First-principles data

Crystal & Case & Theory & Result \\
\hline
the intermediate in the aqueous oxidation of the Ge-H bond of Ge(SiH3)F2-H (a cluster model of SiGe) by peracetic acid & 3 further explicit waters, etchant at 1 mol/L, multistep oxidation; at this point: adduct & B3LYP-D4/C-PCM & Ge(central)–H(leaving) bond length 1.533 Å; d(Ge–O) of the new bond 2.102 Å; ∠(new bond, bond to LG) 83 deg \\
gaseous GeH2F⁺ & singlet, cation of: fluorogermyl radical & ωB97X-D3(BJ) & distance between the central Ge atom and a coordinating H atom 1.515 Å; distance between Ge and F 1.674 Å; narrowest F–Ge–H angle 113 deg; largest angle subtended at Ge by F and H 114 deg; H–Ge–H angle 133 deg \\
gaseous GeH2Et2⁺ & doublet, cation of: diethylgermane & ωB97X-D3(BJ) & distance between the central Ge atom and a coordinating H atom 1.528 Å; shortest centre–ligand Ge–C bond distance 1.926 Å; longest centre–ligand distance r$_{max}$(Ge–C) 2.265 Å; C–Ge–C angle 101 deg; narrowest C–Ge–H angle 97 deg; largest angle subtended at Ge by C and H 119 deg \\
aqueous GeH(SiH3)(OH)-H & before any attack on the bond shown by the dash & B3LYP-D4/C-PCM & Ge(central)–H(leaving) bond length 1.544 Å \\
gaseous GeHBr⁺ & doublet, cation of: bromogermylene & ωB97X-D3(BJ) & distance between Ge and H 1.566 Å; distance between Ge and Br 2.192 Å; bond angle ∠(Br–Ge–H) 116 deg \\
intermediate in the aqueous cleavage of the Ge-H bond of GeH(GeH3)2-H (a cluster model of germanium) by NH3 & 3 further explicit waters, etchant at 1 mol/L, direct path with no adduct; at this point: with the bond broken and a new group on the center & B3LYP-D4/C-PCM & Ge(central)–H(leaving) bond length 3.833 Å; d(Ge–N) of the new bond 1.972 Å; ∠(new bond, bond to LG) 39 deg \\
gaseous GeH2(CF3) & name: dihydrido(trifluoromethyl)germanium & ωB97X-D3(BJ) & distance between the central Ge atom and a coordinating H atom 1.536 Å; distance between Ge and C 2.012 Å; narrowest C–Ge–H angle 107 deg; largest angle subtended at Ge by C and H 108 deg; H–Ge–H angle 113 deg \\
gaseous GeH2Cl2 & - & PBE0-D3(BJ) & Ge-H bond distance, center to ligand 1.519 Å; Ge-Cl bond distance, center to ligand 2.137 Å; IAO atomic charge at the Ge center 0.78 e; atoms-in-molecules (AIM) charge of the central Ge atom 1.70 e \\
intermediate in the aqueous cleavage of the Ge-H bond of Ge(SiH3)2F-H (a cluster model of SiGe) by F⁻ & 3 further explicit waters, etchant at 1 mol/L, associative path; at this point: adduct & B3LYP-D4/C-PCM & Ge(central)–H(leaving) bond length 1.536 Å; d(Ge–O) of the new bond 1.969 Å; ∠(new bond, bond to LG) 93 deg \\
gaseous GeH3Et⁺ & doublet, cation of: ethylgermane & ωB97X-D3(BJ) & distance between the central Ge atom and a coordinating H atom 1.519 Å; distance between the central Ge atom and a coordinating C atom 2.278 Å; narrowest C–Ge–H angle 98 deg; largest angle subtended at Ge by C and H 99 deg; H–Ge–H angle 118 deg \\
third transition state in the aqueous oxidation of the Ge-H bond of GeF3-H by peracetic acid & 3 further explicit waters, etchant at 1 mol/L, multistep oxidation; at this point: Ge-O forms, H-O forms, Ge-H breaks, O-O breaks and 2 H transfers & B3LYP-D4/C-PCM & Ge(central)–H(leaving) bond length 1.642 Å; imaginary frequency (absolute value) 879 1/cm; length of the partially formed Ge-O bond 3.234 Å; ∠(incoming group···central atom–leaving group) 80 deg \\
transition state in the aqueous cleavage of the Ge-H bond of GeH(GeH3)2-H (a cluster model of germanium) by HF & 6 further explicit waters, etchant at 1 mol/L, direct path with no adduct; at this point: Ge-F forms, Ge-H breaks and H transfer & B3LYP-D4/C-PCM & Ge(central)–H(leaving) bond length 1.873 Å; imaginary frequency (absolute value) 1091 1/cm; length of the partially formed Ge-F bond 2.042 Å; ∠(incoming group···central atom–leaving group) 176 deg \\
activated complex of the gas-phase reaction in which Si$_2$H$_6$ silylates GeH$_4$ to yield GeH$_3$SiH$_3$ and SiH$_4$ & reaction path with 2S+1 = 1 & ωB97X-D3(BJ) & bond-breaking Ge···H distance 1.71 Å; order of the breaking germanium-hydrogen bond from Mayer analysis 0.40; length of the breaking Si–Si bond 2.62 Å; Mayer bond order of the scissile Si–Si bond 0.55; r_Ge–Si (forming bond) 2.76 Å; Mayer bond order of the incipient Ge···Si bond 0.40 \\
the gas-phase ligand exchange GeH4 + SiH2Cl2 → GeH3Cl + SiH3Cl & - & ωB97X-D3(BJ) & reacting Ge-H bond length in reactant 1 1.53 Å; Ge-H Mayer BO (reacting bond, reactant 1) 0.96; Hirshfeld atomic charge on germanium in reactant 1 0.24 e; r(Si-Cl) for the reacting bond of reactant 2 2.04 Å; MBO(Si–Cl) for the reacting bond in the second reactant 1.18; q(Si) (Hirshfeld, second reactant) 0.35 e \\
gaseous GeH3(NCO) & - & PBE0-D3(BJ) & Ge-H bond distance, center to ligand 1.525 Å; Ge-N bond distance, center to ligand 1.831 Å; IAO atomic charge at the Ge center 0.69 e; atoms-in-molecules (AIM) charge of the central Ge atom 1.65 e \\
gaseous GeHMe3 & - & PBE0-D3(BJ) & Ge-H bond distance, center to ligand 1.539 Å; Ge-C bond distance, center to ligand 1.950 Å; IAO atomic charge at the Ge center 0.86 e; atoms-in-molecules (AIM) charge of the central Ge atom 1.55 e \\